Computed values

Formula & Space group & System & expt. & Method & Computed electronic band gap [eV] \\
\hline
rutile SnO2 & P42/mnm & +4.5% shear strain between [100] and [001] & unstrained SnO2 (P42/mnm): band gap = 3.5 eV (approximate) & r2SCAN+rVV10 & 1.74 \\